A Zn atom (bonded to 4 O at 1.95 to 2.15 Å) in amorphous multicomponent oxide with In, Ga and Zn cations in a mole ratio of 1:1:2 (defect-free, quenched sample 3) was studied in r2SCAN meta-GGA (remark: such values missed their lab check; a learned potential made the glass), where its quadrupole coupling C_Q of ⁶⁷Zn equals 26.1 MHz and its field-gradient asymmetry η equals 0.40. The reaction O-H* + Ru(tmm)(CO)3 → O-Ru(CO)3(tmm·H)* (Ru(tmm)(CO)3 = tricarbonyl(trimethylenemethane)ruthenium) at a full inhibitor layer of (dimethylamino)trimethylsilane (bound by SiMe3(NMe2) + H* → SiC3H9* + C2H7N; 3.4 per nm²), less one molecule per cell, on amorphous TiO2 with 4.1 OH per 100 Å² of surface (1.46 nm² cell) was studied in optB88-vdW//r²SCAN+rVV10 (remark: not checked against measurements; one patch of a glass that a learned potential made), where its transition-state energy (relative to the separated reactants) equals -0.08 eV, its activation barrier (from the adsorbed state) equals 0.68 eV, its shift of the transition-state energy by the inhibitor (inhibited less uninhibited surface, each at its best site) equals -0.18 eV and its reaction energy (from the separated reactants to the adsorbed products) equals -1.04 eV. the surface reaction IrCl(CO)3* → Ir(CO)3* + Cl* on the Si-terminated IrSi(011) surface (axes b < a < c) was studied in harmonic transition-state theory on rev-vdW-DF2 (remark: this method missed its lab check on barriers; it probably has a faster way to split), where its log10 of the forward rate constant in s⁻¹ (200 °C) equals 8.2, its log10 of the forward rate constant in s⁻¹ (300 °C) equals 8.8, its log10 of the forward rate constant in s⁻¹ (400 °C) equals 9.1, its log10 of the backward rate constant in s⁻¹ (300 °C, per site at unit coverages) equals 1.9 and its log10 of the reaction probability per collision from the gas (300 °C) equals 0.0. Within r²SCAN-D4//ωB97X-D3(BJ), the electron-induced dipolar dissociation of gaseous AsO2F into F⁻ and AsO2⁺ (remark: not checked against measurements) is found to have a thermochemical threshold energy at 0 K of 11.31 eV. Within r²SCAN on r²SCAN+rVV10 geometries, one CO2 molecule in amorphous SiO2 (remark: not checked against measurements; a learned potential made the glass) is found to have a barrier to permeation (highest point of the easiest path through the glass, relative to the free gas, median over 5 cells) of 0.93 eV and a barrier to diffusion (highest point of the easiest path through the glass, relative to the lowest site, median over 5 cells) of 1.10 eV. The reaction Ru(tmm)(CO)3 → Ru(tmm)(CO)2* + CO (Ru(tmm)(CO)3 = tricarbonyl(trimethylenemethane)ruthenium) at a full inhibitor layer of (dimethylamino)trimethylsilane (bound by SiMe3(NMe2) + H* → SiC3H9* + C2H7N; 2.7 per nm²) on amorphous MoO3 with 4.1 OH per nm² (a model of molybdenum's native oxide) (1.46 nm² cell) was studied in r²SCAN+rVV10 (remark: one patch of a glass that a learned potential made), where its Bader charge of the reacting O atom at the transition state equals -0.88 e, its Bader charge of the reacting Ru atom at the transition state equals 0.87 e and its Bader charge of the reacting C atom at the transition state equals 1.17 e. the reaction Ir(C2H4)2Cp(g) + 18 HCOOH(g) → Ir(s) + 27 CO(g) + 31/2 H2(g) + 9 H2O(g) was studied in r²SCAN+rVV10//rev-vdW-DF2 (remark: this method missed its lab check, putting depositions too far uphill), where its electronic reaction energy equals 30.40 eV, its reaction free energy with each gas at 1 bar (200 °C) equals 3.91 eV, its reaction free energy with each gas at 1 bar (300 °C) equals -0.64 eV and its reaction free energy with each gas at 1 bar (400 °C) equals -5.22 eV. Within DFT-LDA, monoclinic P21/c HfO2 with 6.25% cation-site Ca doping and 3.12% of O sites vacant for charge compensation (clamped to the polar phase's (001) plane at 0% biaxial strain, in its own lowest orientation, one quasi-random Hf30Ca2O62 cell) (remark: not checked against measurements) is found to have a shortest edge of the pseudocubic cell of 4.981 Å, a middle edge of the pseudocubic cell of 5.190 Å and a longest edge of the pseudocubic cell of 5.239 Å. the gas-phase dissociation SnMeI3 → SnI3 + CH3 was studied in CCSD(T)//ωB97X-D3(BJ) (remark: not checked against measurements), where its bond dissociation energy at 0 K equals 2.65 eV. The reaction [C4H9S]* + W(CO)6 → [C4H9S]W(CO)5* + CO at a full inhibitor layer of butanethiol (bound by BuSH → C4H9S* + ½ H2; 5.6 per nm²), less one molecule per cell, on clean TiN(100) (1.78 nm² cell, gas at 10 Pa) was studied in transition-state theory on optB88-vdW//r²SCAN+rVV10 (remark: not checked against measurements; a higher saddle may lie on the way; an unconfirmed saddle; other bonds change too; the reference layer relaxed to a lower form; with estimated vibrations), where its log10 of the reverse rate constant in s⁻¹ (250 °C) equals 5.3. A Si atom (in H8NSi3; bonded to 2 H and N, and to 3 O of the surface) of reacted trisilylamine (split into H8NSi3 (on Al and O) and H (on Al)) on pristine (0001) facet of α-phase Al2O3 (coverage 0.73 per nm²) was studied in HSE06 ΔSCF on r²SCAN+rVV10 geometries (remark: its lab check passed, but had no case like this; other products may be lower), where its core-level Si 2p3/2 binding energy (from the vacuum level of the adsorbate-free surface, calibrated to one measured line) equals 106.29 eV. The triple Shockley fault with the (5,3) stacking sequence in Zhdanov's notation on (0001) in carborundum (P63mc) (4H polytype, Zhdanov numbers counted towards the Si face) was studied in PBEsol on r²SCAN geometries (remark: not checked against measurements), where its fault energy equals 16.4 mJ/m².